Calculated properties

orthorhombic MgThN2 (space group Pmmn, orthorhombic) was studied in PET-OMat-S+D3(BJ) (machine-learned potential), where its bulk modulus equals 97 GPa. tetragonal Ta2Rh2In (space group I4/mmm, tetragonal) was studied in GGA-PBEsol, where its volume equals 17 Å³ per atom. tetragonal ZrTi2CuO (space group I4/mcm, tetragonal) was studied in GGA-PBEsol, where its volume equals 14 Å³ per atom. Within PBEsol+DMFT, tetragonal In2Sc5TiAg4 (space group I4/mmm, tetragonal) is found to have a largest lasting moment of a d shell in the paramagnet of 1.476 μB and a largest instantaneous moment of a d shell of 2.069 μB.